Simulation summary

NaCo2P2O8 (P1, no. 1); r2SCAN meta-GGA; computed minimum direct band gap: 0.70 eV
Mg4Se3 (P-43m, no. 215); HSE06 hybrid DFT; computed minimum direct band gap: 1.03 eV